Crystal & Symmetry & Theory & Remark & Calculated band gap [eV] & measured \\
\hline
TaGe2 & I4/mmm, #139 & HSE06 hybrid DFT & - & 0.00 & TaGe2 (C40, P6222): band gap 0 eV (a metal, no gap) \\
Ba2Cu2HfS5 & C2/m, #12 & r2SCAN meta-GGA & - & 0.41 & - \\
ScTi & Pmma & r2SCAN meta-GGA & - & 0.00 & - \\
HfZr4Zn3 & P4/mmm & r2SCAN meta-GGA & doubtful: it relaxed to a cell whose proportions differ from the given one's by over 8% & 0.00 & - \\